Simulation summary

Q: What does HSE06@PBE give for Rb2ZrF6 (space group P-3m1)?
A: The theoretical band gap is 9.45 eV.

Q: What does GGA-PBEsol give for ordered W$_{0.5}$Mo$_{0.5}$O$_{3}$ (space group P4cc, no. 103) (-0.75% biaxial strain in the (001) plane)?
A: The theoretical band gap is 0.82 eV.

Task: estimate the HSE06 hybrid DFT result for double perovskite Cs$_{2}$AgSbCl$_{6}$.
Answer: theoretical band gap 2.31 eV

Q: What does r2SCAN meta-GGA give for MoGe$_{2}$ (space group Pnma, no. 62)?
A: The theoretical band gap is 0.00 eV.
When MoGe2 (phase not stated) is measured, the band gap is 0 eV (metallic, no gap).

Task: estimate the rev-vdW-DF2 result for PbSi3C2Ge2 (space group P3m1) (at 4 GPa).
Answer: theoretical band gap 0.00 eV

Q: What does HSE06@PBE give for In$_{2}$AlAs$_{3}$ (space group Cc, no. 9)?
A: The theoretical band gap is 1.05 eV.

Task: estimate the rVV10 result for HgGa$_{3}$ (space group P6$_{3}$/mmc, no. 194).
Answer: theoretical band gap 0.00 eV

Task: estimate the GGA-PBE result for ordered Cs$_{0.6}$Na$_{0.4}$Br (space group I4/mmm, no. 139).
Answer: theoretical band gap 3.62 eV